V_OH defect (one H inside an O vacancy) in a-In-Sn-Zn-O with In:Sn:Zn = 1:1:1 (site-averaged value) was studied in HSE06 (relaxed in HSE06) + transition-state theory with r2SCAN prefactors (remark: a learned potential made the glass; not checked against measurements; in r2SCAN it would probably ionise first at some sites), where its log10(rate/s⁻¹) at T = 100 °C, metal-bound H hopping to another metal by the lowest-barrier path, charge +1 equals -13.8, its log10(rate/s⁻¹) at T = 250 °C, metal-bound H hopping to another metal by the lowest-barrier path, charge +1 equals -6.0 and its log10(rate/s⁻¹) at T = 400 °C, metal-bound H hopping to another metal by the lowest-barrier path, charge +1 equals -1.7.
A surface O atom (bonded to 2 La, and to Mo of the adsorbate; 1.0 Å above the adsorbate-free surface's top heavy atom) beside intact adsorbed MoF6 on clean hexagonal La₂O₃(0001) (adsorption density 0.83 nm⁻²) was studied in r2SCAN ΔSCF on r2SCAN+rVV10 geometries (remark: its lab check passed, but had no case like this; partly dissociated, with a bond stretched by over 18%; the substrate's O line converged slowly; at best metastable, as a reacted form is lower; a bond of the surface opens; a little less sure, as it converged slowly), where its O 1s binding energy shift relative to the substrate peak equals 2.98 eV and its final-state term of ΔEB(O 1s) relative to the substrate peak equals 0.47 eV.
Within r²SCAN, interstitial O in NiSi (Pnma) (another low site, O next to 2 Si and 1 Ni, 1.32 Å from the nearest ideal Si site) is found to have a lowest of the three local vibrational mode energies of O (host atoms fixed) of 32 meV, an O vibrational energy ħω (middle of three modes, frozen host lattice) of 76 meV and a vibrational quantum hν of O in a rigid host (stiffest of three modes) of 91 meV.
Within GGA-PBEsol, Zn in an interstitial position (Znᵢ) in beta-silicon nitride (uncharged) is found to have a distance between Zn and its 3 nearest N neighbours of 2.57 Å and a distance between Zn and its 3 nearest Si neighbours of 2.71 Å.
the In-As bond-breaking step in wet etching of InAs (modeled by the In(OH)₂(H₂O)-AsH₂ cluster) by liquid water (microsolvated by 2 additional waters, hydrolysis in pure water) was studied in ωB97M-V/SMD//B3LYP-D4 (remark: this method missed its lab check; includes the metal's uptake of water; the metal may hold too few waters), where its free energy of the pre-reaction complex with respect to the isolated reactants at 25 °C equals -2.5 kJ mol⁻¹, its free energy of transition state TS1 above the separated reactants, transfer of 3 H, 25 °C equals 102.6 kJ mol⁻¹, its G_INT − ΣG(isolated reactants) at 25 °C for the intact-bond intermediate with nothing new on the metal apart from water equals 47.4 kJ mol⁻¹, its ΔG(isolated reactants → transition state 2) for cleavage of the In–As bond at 25 °C equals 49.7 kJ mol⁻¹ and its Gibbs free energy change from the separated reactants to the product complex at 25 °C equals 45.2 kJ mol⁻¹.
Within r2SCAN ΔSCF on r2SCAN+rVV10 geometries, a C atom (in C2H3O2, which has no bond to the surface; bonded to 2 O and C) of reacted acetic acid (split into C2H3O2 (with no bond to the surface) and H (on N)) on GaN(10-10), with one NH2 on each top Ga and one H on each top N (coverage 1.01 per nm²) (remark: not checked against measurements; other products may be lower) is found to have a C 1s binding energy minus that of C bonded to 2 O and C in gaseous AcOH of -3.20 eV, an initial-state contribution to the C 1s core-level shift relative to C bonded to 2 O and C in gas-phase AcOH of -1.42 eV and a C 1s BE shift due to final-state effects (ref. C bound to 2 O and C in AcOH vapour) of -1.78 eV.
Within PBE0-D3(BJ)//ωB97X-D3(BJ), the abstraction reaction H + Ta(N(CH₃)₂)5 → Ta(CH₃NCH₂)(N(CH₃)₂)4 + H₂ (gas phase) (remark: the same calculation in ωB97M-V missed its lab check on transition metals' reaction enthalpies) is found to have a ΔH of reaction at 298 K of -65.6 kJ mol⁻¹.
Within r²SCAN, O vacancy in amorphous In–Ta–O with a cation ratio In:Ta of 5:1 (site-averaged value) (remark: a learned potential made the glass; not checked against measurements) is found to have a lowest single-step vacancy migration energy, charge state +2 of 0.60 eV.
The removal of one surface atom as Si(g) on S/4H-SiC(112̄0) at 3.7 S per nm², starting from the bare surface (periodic surface cell, 1.07 nm² in area) was studied in rev-vdW-DF2//r2SCAN+rVV10 (remark: not checked against measurements; an upper bound), where its minimum removal energy over the sites sampled, any ligands coming from the surface equals 8.04 eV.
Within r2SCAN-D4/SMD//B3LYP-D4, the aqueous cleavage of the Ga-O bond of [Ga(OH)3-OSi(OH)3]⁻ (a cluster model of a silicate of Ga) by H3PO4 (3 further explicit waters, etchant at 1 mol/L, a path on which the metal first binds the new group) (remark: this method missed its lab check; the change with temperature is unreliable; the metal has fewer neighbors than in many solids, so may react far more easily than its film; the metal may hold too few waters; ωB97M-V's barriers on metals are below measured ones; forms with a further bridge, which can be much lower, were left out) is found to have a log10 of the Eyring rate constant per bond (s⁻¹) at 80 °C and 1 M etchant of 7.4 and a log10 of the Eyring rate constant per bond (s⁻¹) at 160 °C and 1 M etchant of 8.3.
the reaction TiI4* → TiI3* + I* on Al-terminated γ-TiAl(110) precovered with 8.8 H per nm² (slab area 1.37 × 10⁻¹⁴ cm² per cell) was studied in r2SCAN+rVV10//rev-vdW-DF2 (remark: the same calculation in rev-vdW-DF2 missed its lab check on clean surfaces' barriers; the energy of spin polarization is rev-vdW-DF2's; the slab's lower magnetic state isn't used; it binds differently on the clean surface; DFT didn't follow the whole path; the clean surface's value is doubtful), where its TS energy shift, covered minus clean surface, gas-referenced equals -1.61 eV.
Within r²SCAN, Zn₂SnO₄ (P₄₁₂₂) with substitutional Mo_Sn on 6.25% of Sn sites, 7.7×10²⁰ /cm³ (periodically doped with neutral impurities, r2SCAN cell parameters from before doping, excluding SOC) (remark: not checked against measurements) is found to have an energy shift of the top of the valence band on doping, with the cores of the host atoms lined up of -0.007 eV, a Bloch character retained by the valence band edge of 99 %, a Mo contribution to the valence band maximum of 0.2 %, an exchange splitting of the valence band maximum (minority minus majority spin) of 0.008 eV, a CBM shift upon doping, with host-core alignment of 0.075 eV and a fraction of spectral weight preserved at the conduction band edge of 97 %.
Mn in an interstitial position (Mnᵢ) in rutile germanium dioxide (P4₂/mnm) was studied in HSE (remark: a lower state may be missing; this method missed its lab check on levels), where its emission FWHM at 300 K for hole capture in charge state +2 equals 0.81 eV.
the reaction Cu(dmap)2* + H* → Cu(dmap)* + Hdmap* on Al-terminated θ-CuAl2(001) precovered with 16.4 H per nm² (1.83 nm² cell, Hdmap: 1-dimethylamino-2-propanol, dmap: 1-dimethylamino-2-propoxide) was studied in rev-vdW-DF2 (remark: this method missed its lab check on clean surfaces' barriers; the barrier may be far too high, as the path may not begin at the reactant's lowest pose; the surface itself rearranges; the layer rearranges into a higher form than its reference, and a lower one may exist; may include a further rebuilding of the surface; the clean surface was searched harder than the layer; the clean surface's cell may differ in width; the clean surface's value is doubtful), where its TS energy shift, covered minus clean surface, gas-referenced equals 3.10 eV.
Within r2SCAN+rVV10//rev-vdW-DF2, ligand elimination from Ti(N(CH₃)₂)4* to Ti(N(CH₃)₂)3* + N(CH₃)₂* on the I-covered (5.5 per nm²) Si-terminated (111) face of C54-TiSi₂ (slab area 1.82 × 10⁻¹⁴ cm² per cell) (remark: the same calculation in rev-vdW-DF2 missed its lab check on clean surfaces' barriers; the barrier may be too high, as the path starts above the reactants' lowest state; the layer rearranges into a higher form than its reference, and a lower one may exist) is found to have an activation energy from the adsorbed reactant of 0.31 eV.
A surface O atom (bonded to 3 Zr, and to Ga of the adsorbate; 0.6 Å below the adsorbate-free surface's top heavy atom) beside intact adsorbed GaMe3 on pristine monoclinic ZrO₂(1̄11) (adsorption density 0.75 nm⁻²) was studied in PBEsol ΔSCF on r2SCAN+rVV10 geometries (remark: its lab check passed, but had no case like this), where its O 1s core-level binding energy (CLBE, from the surface's pre-adsorption vacuum level, aligned to one measured peak) equals 535.42 eV and its O 1s binding energy shift relative to the substrate peak equals 0.08 eV.
Within HSE, a Ge vacancy near the interface of SiO2 on Ge(001) (0.8 Å into the Ge from interface 1, at a site bonded to 2 Ge + 2 O) (remark: one site in one model; a metastable level; a nearby site is lower; a lower state of another sort isn't counted; includes a wider rearrangement of the stack; the carrier is trapped on other atoms nearby; not converged with the cell's size; this method missed its lab check) is found to have a thermodynamic charge-state transition energy (-1/-2) from the top of the germanium valence band of 0.60 eV, a CTL (-1/-2) depth below the Ge CBM of 0.07 eV, an Et − Ev (-1/-2), a-SiO₂ of 3.98 eV and an EC − Et (-1/-2, a-SiO₂) of 3.49 eV.
Within r2SCAN on r2SCAN+rVV10 geometries, a surface Hf atom (bonded to 5 O and F, and to Cl of the adsorbate; 3.3 Å below the adsorbate-free surface's top heavy atom) beside intact adsorbed BCl3 on amorphous HfO₂ bearing 6.7 fluorine atoms per square nanometer (adsorption density 0.84 nm⁻²) (remark: one small patch, and a learned potential made the glass; the surface is metastable, as it has a lower form) is found to have an initial-state Bader charge of Hf (no core hole) of 2.63 e and a Bader charge on core-ionised Hf, counting the hole's positive charge of 2.75 e.
Within r2SCAN+rVV10 + harmonic transition-state theory on rescaled rev-vdW-DF2 geometries and vibrations, nitrogen ingress at the (111) face of platinum (weakest-bound N_ads of 5 per cell (10.6 atoms nm⁻²), starting in the first 2.15 Å below the surface and ending 2.15–4.3 Å below it, both at minimum-energy sites, coadsorbates staying on the surface) (remark: not checked against measurements) is found to have a common logarithm of the first-order rate constant (s⁻¹) at 200 °C of 0.4, a common logarithm of the first-order rate constant (s⁻¹) at 300 °C of 2.6 and a common logarithm of the first-order rate constant (s⁻¹) at 400 °C of 4.2.
Within rev-vdW-DF2//r2SCAN+rVV10, the reaction O(g) → O(surface) on O-adsorbed Nb(110) (θ = 13.0 O/nm², initially adsorbate-free surface) (periodic surface cell, 0.92 nm² in area) (remark: r2SCAN+rVV10 missed its lab check) is found to have an integral reaction energy at this coverage, averaged from zero coverage of -7.64 eV.
CH₂CHCH₂ on CO-precovered Ir(211) (7.3 CO/nm²) (slab area 1.09 × 10⁻¹⁴ cm² per cell) was studied in r2SCAN+rVV10//rev-vdW-DF2 (remark: the same calculation in rev-vdW-DF2 missed its lab check on clean surfaces; the layer rearranges into a higher form than its reference, and a lower one may exist; the layer has a lower arrangement that the search missed), where its formation energy with CH₄(g) and H₂(g) as reference states equals 1.70 eV and its change in adsorption energy relative to the clean surface (positive = weaker binding) equals 0.87 eV.
Within rev-vdW-DF2, an ordered monolayer of the thiol C18H38S (R-SH → RS* + ½ H2, R = octadecyl) on pristine W(110) (4.04 molecules per square nanometre, with 2 in the computational cell) (remark: this kind of calculation missed its lab check; such tilts were far too large) is found to have an average inclination of the tails to the substrate normal of 44.5 degrees.
A pair made of a vacancy and O in an interstitial position (Vac(Ge)–Oᵢ) in Ge (germanium) (net spin moment: 1 μB for charge -1, 0 μB for charge -2) was studied in HSE (remark: such barriers missed their lab check, and real ones can be far lower), where its classical e⁻ capture barrier (CCD curve crossing, q_initial = -1) equals 0.01 eV, its non-radiative electron-capture barrier by Marcus theory, starting from charge state -1 equals 0.01 eV and its Eb (Marcus), hole capture, q = -2 equals 0.41 eV.
A pair made of Ge on a lattice site and Mg on a lattice site (GeC–MgC) in diamond (carbon) (net spin moment: 0 μB for charge 0, 1 μB for charge -1) was studied in HISS (remark: it has rearranged away from the named sites; the carrier changes its orbital on the way; from an extrapolated curve; such barriers missed their lab check, and real ones can be far lower), where its classical e⁻ capture barrier (CCD curve crossing, q_initial = 0) equals 0.16 eV.